Simulation summary

1. monoclinic HfO2 (space group P21/c, #14), defect pair of substitutional magnesium on the hafnium site and substitutional nitrogen on the oxygen site (MgHf–NO), charge 0, spin 1/2, on the O site with 3 Hf at a mean 2.08 Å, about C1 symmetry, nucleus: O with 3 Hf at 2.03 to 2.12 Å, 2.63 Å from the atom with the most spin: HSE ¹⁷O A_iso -14.1 MHz, ¹⁷O anisotropic HFCC A_aniso (A∥ = A_iso + 2A_aniso) -6.27 MHz, ¹⁷O CQ -0.70 MHz, quadrupole asymmetry parameter 0.76, Voronoi spin population of the atom 0.036 electrons, PAW-sphere s spin population of the atom 0.002 electrons
2. sapphire (Al2O3), defect pair of substitutional carbon on the oxygen site and substitutional fluorine on the oxygen site (CO–FO), charge +1, spin 1, about C1 symmetry, nucleus: O with 4 Al at 1.86 to 2.09 Å, 2.56 Å from the atom with the most spin: HSE (remark: the ground state is unsure) ¹⁷O A_iso -18.9 MHz, ¹⁷O anisotropic HFCC A_aniso (A∥ = A_iso + 2A_aniso) -5.83 MHz, ¹⁷O CQ 2.63 MHz, quadrupole asymmetry parameter 0.18, Voronoi spin population of the atom 0.070 electrons, PAW-sphere s spin population of the atom 0.005 electrons
3. β-Ga2O3 (space group C2/m), Ge on Ga's site next to N on O's site, charge +1, spin 1/2, on the Ga site with 4 O at a mean 1.84 Å and the O site with 3 Ga at a mean 1.87 Å, about C1 symmetry, nucleus: O with 3 Ga at 1.85 to 1.95 Å, 2.66 Å from the atom with the most spin: r2SCAN on HSE06 geometries (remark: in a test radical the isotropic part was over 25% off the all-electron value) ¹⁷O A_iso -25.4 MHz, ¹⁷O anisotropic HFCC A_aniso (A∥ = A_iso + 2A_aniso) -13.1 MHz
4. m-ZrO2, defect pair of substitutional scandium on the zirconium site and hydrogen at an interstitial site (Sc_{Zr}–H_{i}), charge -1, spin 1/2, about C1 symmetry, nucleus: O with 4 Zr at 2.16 to 2.28 Å, 3.98 Å from the atom with the most spin: r2SCAN on HSE06 geometries (remark: this charge is never the stable one; in a test radical the isotropic part was over 25% off the all-electron value) ¹⁷O A_iso -2.60 MHz, ¹⁷O anisotropic HFCC A_aniso (A∥ = A_iso + 2A_aniso) -2.69 MHz
5. α-quartz SiO2, defect pair of substitutional hafnium on the silicon site and substitutional tin on the silicon site (HfSi–SnSi), charge -1, spin 1/2, about C1 symmetry, nucleus: O with 2 Si at 1.61 to 1.62 Å, 3.14 Å from the atom with the most spin: r2SCAN on HSE06 geometries (remark: a lower, rearranged state exists; in a test radical the isotropic part was over 25% off the all-electron value) ¹⁷O A_iso -45.3 MHz, ¹⁷O anisotropic HFCC A_aniso (A∥ = A_iso + 2A_aniso) -4.50 MHz